Task: estimate the r²SCAN+rVV10 result for the 237Np Mössbauer effect in NpRb2S6Ta in R-3m, No. 166.
Answer: isomer shift against NpAl2 (Np) -22 mm/s

Q: What does r²SCAN+rVV10 give for the 237Np Mössbauer effect in Na3NpSe6Sn2 in C2/m, No. 12?
A: The isomer shift against NpAl2 (Np) is -2 mm/s.

Task: estimate the r²SCAN+rVV10 result for the 237Np Mössbauer effect in In3NpSc2Se6 in C2/m, No. 12.
Answer: isomer shift against NpAl2 (Np) 20 mm/s

Q: What does r²SCAN+rVV10 give for the 237Np Mössbauer effect in NpRbTe3Zn in Cmcm, No. 63?
A: The isomer shift against NpAl2 (Np) is 24 mm/s.

Q: What does r2SCAN give for the 237Np Mössbauer spectrum of ScIn2NpO8 in Cmmm?
A: The isomer shift against NpAl2 (Np) is -81 mm/s.

Q: What does r2SCAN give for the 237Np Mössbauer effect in Mo2NaNpO8 in I-4, No. 82?
A: The isomer shift against NpAl2 (Np) is 28 mm/s.

Task: estimate the r²SCAN+rVV10 result for the 237Np Mössbauer effect in LaNpP4Sr2 in P2/m, No. 10.
Answer: isomer shift against NpAl2 (Np) -9 mm/s

Task: estimate the r2SCAN result for the 237Np Mössbauer effect in Ca3N6Np2Pu in C2/m, No. 12.
Answer: isomer shift against NpAl2 (Np) -15 mm/s